[r2SCAN+rVV10] Cs3TaSb8 (C2), (1 1 1) facet: specific surface energy = 0.19 J m⁻²
[r²SCAN] HfZr5N8 (P21/m): volumetric mass density = 7.17 g/cm³, energy relative to competing phases = -3 meV per atom, cohesive energy (E_coh) = 7.05 eV atom⁻¹